Simulation summary

| Formula | Case | Method | Remark | Result |
|---|---|---|---|---|
| extra carbon atom in an interstitial position near the SiO₂/SiC(11-20) boundary (4H polytype) | 4.7 Å into the amorphous SiO2 from interface 1, bonded to 2 O + 1 Si at charge +2, bonded to 1 O + 2 Si at charge -2 | HSE06 hybrid DFT | one site in one model; the defect moves or rebonds away from this site | net spin moment (charge state +1) 1 μB; length of the C atom's shortest bond, to O (charge state +1) 1.175 Å; intrinsic atomic orbital (IAO) charge of the C atom (charge state +1) -0.07 e; largest Hirshfeld spin of one atom, on C (charge state +1) 0.46 μB |
| W_Ga with added H near the a-SiO₂/a-InGaZnO₄ interface | 6.1 Å into the amorphous InGaZnO4 from interface 1 | HSE06 hybrid DFT | one site in one model | net spin moment (charge state +2) 0.00 μB |